Computed values

Pt2CuAl [P2/m] (uniaxial [001] strain of +2%, laterally clamped) was studied in r²SCAN, where its nearest-neighbor distance averaged over all atoms equals 2.630 Å, its min. Pt–1NN distance equals 2.630 Å and its largest Pt–ligand distance in the first coordination shell equals 2.863 Å.
Within r²SCAN, CuTiNS [R-3m] (at 16 GPa) is found to have a unit cell dimension a of 3.403 Å, a c-axis length of 27.96 Å, a ρ of 5.595 g/cm^3, a nearest-neighbor distance averaged over all atoms of 2.101 Å, a min. Ti–1NN distance of 1.974 Å and a largest Ti–ligand distance in the first coordination shell of 1.996 Å.
Within GGA-PBEsol, Fe2Co7Pd3 [Cm] is found to have a ρ of 9.929 g/cm^3, a nearest-neighbor distance averaged over all atoms of 2.441 Å, a unit cell dimension a of 13.21 Å, a unit-cell parameter b of 2.586 Å, a c-axis length of 8.261 Å and a β (conventional cell) of 90.08 °.
Within PET-MAD-S 1.6 (machine-learned potential), ordered InP0.5Sb0.5 [P3m1] is found to have an average volume per atom of 30.1 Å^3/atom.
Hf3TaAl2C2 [P-3m1] (P-3m1 order with 0% unlike pairs) was studied in r²SCAN, where its formation energy equals -0.76 eV atom⁻¹.
Cs2CuAuCl2Br4 [I4/mmm] (-1% uniaxial strain along [100]) was studied in r²SCAN, where its calculated E_gap equals 0.52 eV.
Pt5Zn [P4/mmm] was studied in GGA-PBEsol, where its bulk modulus K equals 257 GPa.
Within GGA-PBEsol, TiGeO4 [I-4] is found to have a formation energy of -2.33 eV atom⁻¹.
brownmillerite-type Sr2In2O5 (uniaxial [010] strain of -1.5%, laterally clamped) was studied in SevenNet-0 (machine-learned potential), where its strain energy equals 1.973 meV atom⁻¹ and its uniaxial tensile stress (negative in compression) equals -2.628 GPa.
Within r²SCAN, CuSn2Te3 [Immm] (+3.6% uniaxial strain along [100]) is found to have a largest Sn–ligand distance in the first coordination shell of 3.141 Å and an average transverse strain of -1.155 %.
Fe2AuNi4 [Imm2] was studied in PBEsol+DMFT, where its highest long-lived on-site d-electron moment in the paramagnetic (PM) phase equals 2.397 Bohr magnetons and its largest instantaneous d-electron local moment equals 2.669 Bohr magnetons.
Within r²SCAN, Ag2CdGeS3Se [Cm] is found to have a bulk modulus K of 57 GPa.
Within PET-OMat-S (machine-learned potential), HfNbSiGe [P21/m] is found to have an average volume per atom of 17.0 Å^3/atom.
Within r²SCAN, Au3Mg [I4/mmm] is found to have an elastic stiffness coefficient c13 of 116.3 GPa, an elastic stiffness coefficient c33 of 157.3 GPa, an elastic stiffness coefficient c44 of 45.85 GPa, a Hill-averaged Poisson ratio of 0.387, a polycrystalline P-wave velocity of 3.364 km s⁻¹ and a v_t (polycrystal) of 1.443 km s⁻¹.
Within HSE, ordered Mg0.5Zn0.5Al2Se4 [R3m] is found to have an average volume per atom of 21.9 Å^3/atom.
Ca2SOCl2 [C2] was studied in DFT-LDA, where its average volume per atom equals 20.8 Å^3/atom.
Within HSEsol, K3CeAs2S8 [P21/c] is found to have a calculated E_gap of 2.44 eV.
BaAg2Pd [Cmcm] (+0.8% biaxial strain in the (100) plane) was studied in vdW-DF-cx, where its DOS within ~0.2 eV of E_F equals 0.361 states/eV per atom.
LuNi3Si2 [P6/mmm] was studied in MACE-MPA-0 (machine-learned potential) (remark: without LO-TO splitting), where its highest Γ-point phonon frequency equals 380 cm-1.
Within GW (G₀W₀@r²SCAN), Pb3Y2MoO9 [P-3m1] is found to have a calculated direct band gap of 3.077 eV.
HfZr2Se6 [P-3m1] was studied in GGA-PBEsol, where its average volume per atom equals 22.6 Å^3/atom.
1T-platinum disulfide was studied in vdW-DF-cx, where its formation energy equals -0.64 eV atom⁻¹. As measured, PtS2 (P-3m1) has a formation enthalpy of -26.64 kcal/mol (298 K).
SrAuNiBiSb [P4/nmm] was studied in r²SCAN (remark: doubtful: two programs disagree under PBEsol), where its index of refraction at 589 nm equals 2.428.
Within PET-OMat-S (machine-learned potential), SnHg5S3TeSe2 [Cm] is found to have a formation energy of -0.12 eV atom⁻¹.
ordered Li0.5K0.5PbCl3 [R3] was studied in SevenNet-l3i5 (machine-learned potential) (remark: without LO-TO splitting), where its highest Γ-point phonon frequency equals 217 cm-1.
Within r²SCAN+rVV10, Rh2Cu7 [P-31m] is found to have an average volume per atom of 11.9 Å^3/atom.
Within r²SCAN+rVV10, CuP2CrSe6 [C2] is found to have a formation energy of -0.34 eV atom⁻¹.
CrInO4 [P-3m1] was studied in GGA-PBEsol, where its directionally averaged hole effective mass (harmonic mean) equals 1.783 mₑ.
Ir2RhTe8 [P-1] was studied in PET-OMAD-S (machine-learned potential), where its min. optical phonon freq. at Γ (imag. as negative) equals 66.01 cm-1.
Within LDA+U+SOC, HoAs2O4Cl [P4/mmm] is found to have a calculated E_gap of 0.39 eV.
Ge3Sc2Se3Te3 [R3m] was studied in r²SCAN+rVV10, where its ρ equals 5.317 g/cm^3, its nearest-neighbor distance averaged over all atoms equals 2.717 Å, its unit cell dimension a equals 3.953 Å, its c-axis length equals 64.22 Å and its mean distance d_avg of the 6 nearest atoms from the Sc site equals 2.860 Å.
Within MACE-MPA-0 (machine-learned potential), ScInPbCl6 [P312] (uniaxial strain ∥ [0001]: +1%) is found to have a strain energy of 0.100 meV atom⁻¹ and a uniaxial tensile stress (negative in compression) of 0.093 GPa.